First-principles data

At the DFT-PBEsol level, Cd1 O6 Pb1 S2 (No. 6) (remark: doubtful) shows a shortest distance from Cd to its first shell of neighbours of 2.377 Å.
At the DFT-PBEsol level, NaTa3O8 (Pmmn) (-2.4% uniaxial strain along [010]) shows a lattice constant a of 3.810 Å, a lattice constant b of 8.554 Å, a lattice constant c of 10.42 Å, a density of 6.784 g/cm³, a mean distance to the nearest neighbour of 1.903 Å and a shortest distance from Ta to its first shell of neighbours of 1.771 Å.
At the PET-MAD-S 1.6 (machine-learned potential) level, Ti3AlC2 (P63/mmc) shows a formation energy of -0.93 eV per atom.
According to PET-OMat-S (machine-learned potential), O6 Sc3 Y1 (No. 146) has a volume of 12.6 Å³ per atom.
At the DFT-PBE level, C2 Ta1 W1 (No. 123) (-0.75% biaxial strain in the (001) plane) shows a density of states within about 0.2 eV of the Fermi level of 0.393 states/eV per atom and a mean Fermi velocity of 8.397 10⁵ m/s.
According to DFT-r2SCAN, Cs2Au2Br5Cl (Fmm2) (+3% biaxial strain in the (001) plane) has a calculated smallest direct gap of 1.092 eV.
At the rev-vdW-DF2 level, Cl3 Zr1 (No. 193) (+1.6% biaxial strain in the (0001) plane, other dimensions held) (remark: doubtful: the k-points may have missed a band edge, or a crossing of bands) shows a density of states within about 0.2 eV of the Fermi level of 0.260 states/eV per atom.
At the RPBE level, ordered Ge<sub>0.25</sub>Si<sub>0.75</sub>O<sub>2</sub> (No. 5) (-2% biaxial strain in the (001) plane) shows a hole mass (harmonic mean over directions) of 2.442 m_e.
According to DFT (LDA), Ge5SSeTe3 (Cm) (+1% uniaxial strain along [010]) has an energy relative to the unstrained cell of 0.619 meV/atom and a uniaxial stress, positive in tension of 0.839 GPa.
At the PET-OMat-S (machine-learned potential) level, Al1 Cu1 Ti2 (No. 99) shows a volume of 15.3 Å³ per atom.
At the DFT-r2SCAN level, Ge8 S2 Se5 Te1 (No. 6) (-1% uniaxial strain along [100]) shows a mean electron effective mass of 0.26 electron masses.
According to DFT-PBE, MnCoPd (P3m1) has a density of states within about 0.2 eV of the Fermi level of 1.183 states/eV per atom, a mean Fermi velocity of 2.223 10⁵ m/s and a largest spin moment on one atom of 3.327 μB.
At the DFT-r2SCAN level, Mg5Cu2O7 (C2/m) shows a density of states within about 0.4 eV of the Fermi level of 0.148 states/eV per atom, a spin polarisation near the Fermi level of -86.77 % and a largest spin moment on one atom of 0.649 μB.
At the SevenNet-l3i5 (machine-learned potential) level, In2 O6 Sn1 Zn1 (No. 148) (remark: without LO-TO splitting) shows a highest zone-center phonon frequency of 612 cm⁻¹.
According to DFT (LDA), zinc-blende InP (F-43m) (-2% biaxial strain in the (001) plane) has a lowest optical phonon at the zone centre (negative if imaginary) of 311.8 cm⁻¹.
At the DFT-PBE level, Hf1 Nb2 S8 Zr1 (No. 10) shows a formation energy of -0.90 eV per atom.
According to DFT-PBEsol, rutile GeO<sub>2</sub> (+2% uniaxial strain along [001]) has a lowest optical phonon at the zone centre (negative if imaginary) of 154.5 cm⁻¹.
According to DFT-PBEsol, wurtzite AlN (No. 186) (at 10 GPa) has a lattice constant a of 3.078 Å, a lattice constant c of 4.909 Å, a density of 3.380 g/cm³, a mean distance to the nearest neighbour of 1.868 Å and a shortest distance from Al to another atom of 1.868 Å. In the lab, AlN (wurtzite, P63mc) at ambient pressure shows a = 3.112 Å (300 K) and a density of 3.3 g/cm³ (298 K).
According to PET-OMat-S (machine-learned potential), C3 Cr1 Hf1 W1 (No. 156) has a formation energy of -0.22 eV per atom.
According to DFT-PBE, Au1 Cu1 Sn2 (No. 164) (-4.5% uniaxial strain along [1-100]) has a volume of 21.2 Å³ per atom.
According to DFT-PBE, ordered In<sub>0.75</sub>Ga<sub>0.25</sub>N (No. 8) has a formation energy of -0.12 eV per atom.
At the SevenNet-0 (machine-learned potential) level, ordered Sn<sub>0.25</sub>Ge<sub>0.125</sub>Si<sub>0.625</sub> (No. 111) shows an elastic constant C44 of 30.09 GPa, a Poisson's ratio (Hill average) of 0.320, a Vickers hardness (empirical estimate) of 4.032 GPa, a longitudinal speed of sound in a polycrystal of 5.068 km/s, a transverse speed of sound in a polycrystal of 2.607 km/s and an elastic Debye temperature of 302.2 K.
At the PET-OMat-S (machine-learned potential) level, Hg6 Mg1 V1 (No. 187) (remark: doubtful: it relaxed to a cell whose proportions differ from the given one's by over 8%) shows an elastic constant C44 of 11.43 GPa, a Poisson's ratio (Hill average) of 0.413, a longitudinal speed of sound in a polycrystal of 2.093 km/s, a transverse speed of sound in a polycrystal of 0.807 km/s and an elastic Debye temperature of 97.08 K.
According to DFT (LDA), Cd2MoSiO6 (Fm-3m) (remark: doubtful: it includes the strain energy of another functional's geometry) has a formation energy of -1.93 eV per atom.